DFT results

According to evGW0 from r2SCAN, LiSiBO4 [R3] has a smallest direct gap from eigenvalue self-consistent GW0 of 10.29 eV.
At the evGW0 from r2SCAN level, BiAlO4 [I41md] shows a smallest direct gap from eigenvalue self-consistent GW0 of 1.92 eV.
At the evGW0 from r2SCAN level, Hf₂ON₂ [Cmc2₁] shows a smallest direct gap from eigenvalue self-consistent GW0 of 4.97 eV.